Simulation summary

* Sr11Ga4Sn3 (space group Fm-3m): r2SCAN energy of formation -0.59 eV/atom
* Ca<sub>4</sub>FeGa<sub>3</sub>O<sub>10</sub> (space group P2<sub>1</sub>/c): r2SCAN+U energy of formation -2.65 eV/atom